DFT results

Ba2TiMnSe6 (P-3m1)
functional: SCAN
remark: not the ground state
D(E) averaged from about 0.2 eV below to about 0.2 eV above EF: 0.215 states/eV per atom
spin polarization ratio near the Fermi energy: 43.18 %
largest on-site spin moment: 3.264 μ_B

MnPt7 (Fm-3m)
functional: PBEsol
remark: not the ground state; doubtful: two programs disagree under PBEsol
D(E) averaged from about 0.2 eV below to about 0.2 eV above EF: 1.238 states/eV per atom
spin polarization ratio near the Fermi energy: 8.28 %
largest on-site spin moment: 3.997 μ_B

ZrIrCuZn (I-4m2), on the lattice of ZrIrPtZn
functional: LDA
D(E) averaged from about 0.2 eV below to about 0.2 eV above EF: 0.577 states/eV per atom
average Fermi velocity: 3.110 10⁵ m/s

Hf2MoSiC4 (P3m1), +2.25% uniaxial strain along [1-100]
functional: optB88-vdW
D(E) averaged from about 0.2 eV below to about 0.2 eV above EF: 0.302 states/eV per atom
E_strain: 3.736 meV atom⁻¹
tension-positive uniaxial stress: 3.975 GPa

HfPt3Zr4N2 (Fmmm)
functional: rev-vdW-DF2
D(E) averaged from about 0.2 eV below to about 0.2 eV above EF: 0.835 states/eV per atom

CuNiO2 (C2/m), +0.5% biaxial strain in the (001) plane
functional: PBEsol
D(E) averaged from about 0.2 eV below to about 0.2 eV above EF: 0.307 states/eV per atom
average Fermi velocity: 2.458 10⁵ m/s
spin polarization ratio near the Fermi energy: 83.11 %
largest on-site spin moment: 1.106 μ_B
E_strain: 0.320 meV atom⁻¹
average of the two in-plane principal stresses (tension taken as positive): 1.129 GPa

TiTaMnNi (F-43m), -1% biaxial strain in the (001) plane
functional: r2SCAN
D(E) averaged from about 0.2 eV below to about 0.2 eV above EF: 1.092 states/eV per atom
average Fermi velocity: 2.850 10⁵ m/s
E_strain: 2.200 meV atom⁻¹
average of the two in-plane principal stresses (tension taken as positive): -2.534 GPa

Nb6NiAu (Pm-3)
functional: BLYP
D(E) averaged from about 0.2 eV below to about 0.2 eV above EF: 1.415 states/eV per atom

cubic BaFeO3 (Pm-3m), -1.2% biaxial strain in the (111) plane
functional: HSE06
D(E) averaged from about 0.2 eV below to about 0.2 eV above EF: 0.088 states/eV per atom
spin polarization ratio near the Fermi energy: 100 %
largest on-site spin moment: 3.696 μ_B
E_strain: 4.095 meV atom⁻¹
average of the two in-plane principal stresses (tension taken as positive): -4.539 GPa

HfTiMnCo (P4mm)
functional: PBEsol
D(E) averaged from about 0.2 eV below to about 0.2 eV above EF: 0.582 states/eV per atom
average Fermi velocity: 2.715 10⁵ m/s
Hill-averaged shear modulus GH: 73.59 GPa
Hill Young's modulus EH: 195.3 GPa
elastic constant C11: 335.1 GPa
elastic constant C12: 117.9 GPa

YZnSn2 (P4/nmm)
functional: TM
D(E) averaged from about 0.2 eV below to about 0.2 eV above EF: 0.408 states/eV per atom

Sc2SnN3 (Immm)
functional: r2SCAN
D(E) averaged from about 0.2 eV below to about 0.2 eV above EF: 0.216 states/eV per atom

ZnSe (P63/mmc)
functional: optB88-vdW
D(E) averaged from about 0.2 eV below to about 0.2 eV above EF: 0.141 states/eV per atom
E − EWZ: 221.5 meV atom⁻¹

NbRu (Cmmm)
functional: LDA
D(E) averaged from about 0.2 eV below to about 0.2 eV above EF: 1.020 states/eV per atom
average Fermi velocity: 4.191 10⁵ m/s

ScHfIr2 (Fm-3m)
functional: HSE06
D(E) averaged from about 0.2 eV below to about 0.2 eV above EF: 0.659 states/eV per atom
average Fermi velocity: 5.393 10⁵ m/s

Hf4ZnC2S (P-6m2), on the lattice of Hf4ZnN2S
functional: LDA
D(E) averaged from about 0.2 eV below to about 0.2 eV above EF: 0.523 states/eV per atom

Ru2Al3 (I4/mmm)
functional: HSE06
D(E) averaged from about 0.2 eV below to about 0.2 eV above EF: 0.192 states/eV per atom

B3GaP4 (P3m1)
functional: PBEsol
D(E) averaged from about 0.2 eV below to about 0.2 eV above EF: 0.110 states/eV per atom
Hill-averaged shear modulus GH: 95.84 GPa
Hill Young's modulus EH: 231.7 GPa
elastic constant C11: 244.8 GPa
elastic constant C12: 82.18 GPa
elastic constant C13: 42.14 GPa

W2IrNi (P4/mmm)
functional: PBEsol
D(E) averaged from about 0.2 eV below to about 0.2 eV above EF: 0.585 states/eV per atom
average Fermi velocity: 4.571 10⁵ m/s
Hill-averaged shear modulus GH: 153.3 GPa
Hill Young's modulus EH: 397.0 GPa
elastic constant C11: 431.1 GPa
elastic constant C12: 295.2 GPa

L12 TaCo3, +2.4% biaxial strain in the (111) plane
functional: r2SCAN
D(E) averaged from about 0.2 eV below to about 0.2 eV above EF: 0.734 states/eV per atom
average Fermi velocity: 2.835 10⁵ m/s
E_strain: 23.16 meV atom⁻¹
average of the two in-plane principal stresses (tension taken as positive): 12.54 GPa

AgSn (Cmcm)
functional: OFR2
D(E) averaged from about 0.2 eV below to about 0.2 eV above EF: 0.381 states/eV per atom
average Fermi velocity: 9.858 10⁵ m/s

RuSi (P21/c), on the lattice of CoSi
functional: HSE06
D(E) averaged from about 0.2 eV below to about 0.2 eV above EF: 0.224 states/eV per atom

Ba2Rh2Si3Ge3 (C2), -2.25% uniaxial strain along [001]
functional: HSE06
D(E) averaged from about 0.2 eV below to about 0.2 eV above EF: 0.344 states/eV per atom
E_strain: 3.767 meV atom⁻¹
tension-positive uniaxial stress: -2.748 GPa

BaPt2Zn2 (I4/mmm)
functional: HISS
D(E) averaged from about 0.2 eV below to about 0.2 eV above EF: 0.248 states/eV per atom

Sc3Pb (P63/mmc)
functional: r2SCAN
D(E) averaged from about 0.2 eV below to about 0.2 eV above EF: 1.784 states/eV per atom
Hill-averaged shear modulus GH: 31.78 GPa
Hill Young's modulus EH: 82.30 GPa
elastic constant C11: 98.45 GPa
elastic constant C12: 53.24 GPa
elastic constant C13: 46.61 GPa

CrGa (Cmcm)
functional: r2SCAN+SOC
D(E) averaged from about 0.2 eV below to about 0.2 eV above EF: 0.843 states/eV per atom
largest on-site spin moment: 1.187 μ_B
largest absolute orbital contribution to an atom's magnetic moment: 0.006 μ_B

SrBaCu2As2 (P-3m1)
functional: r2SCAN
D(E) averaged from about 0.2 eV below to about 0.2 eV above EF: 0.096 states/eV per atom

TiAl3-type VPt3, +1.5% uniaxial strain along [110], other dimensions held
functional: WC
D(E) averaged from about 0.2 eV below to about 0.2 eV above EF: 0.952 states/eV per atom
average Fermi velocity: 3.002 10⁵ m/s
spin polarization ratio near the Fermi energy: 30.93 %
largest on-site spin moment: 0.609 μ_B
lab value: unstrained VPt3 (phase not stated): ordered moment = 1 μB (for V, 1.7 K, atomically ordered)

LaPtC2 (Amm2)
functional: LDA
D(E) averaged from about 0.2 eV below to about 0.2 eV above EF: 0.395 states/eV per atom
average Fermi velocity: 3.366 10⁵ m/s

Ca2RhPt3 (R-3m)
functional: HISS
D(E) averaged from about 0.2 eV below to about 0.2 eV above EF: 0.321 states/eV per atom

TiNb2Ru5Al2 (P4/mmm)
functional: r2SCAN+SOC
D(E) averaged from about 0.2 eV below to about 0.2 eV above EF: 0.376 states/eV per atom

Co4Ga3Ge (P4/mmm), +1% uniaxial strain along [110]
functional: HSE06
D(E) averaged from about 0.2 eV below to about 0.2 eV above EF: 0.323 states/eV per atom
spin polarization ratio near the Fermi energy: -17.82 %
largest on-site spin moment: 1.087 μ_B